crystal  case  theory  Bader charge of the La atom [e]  summed ligand Bader charge [e]  outward atomic displacement of La [Å]  minimum La-surface bond length [Å]  number of bonds still linking the La atom to the surface
LaF3(0001)  top La atom (originally bonded to 9 F) carrying 1 SCH3 (the surface has 1 F fewer), 1.33 nm² cell  r2SCAN+rVV10  2.34  -0.64  -0.01  2.43  8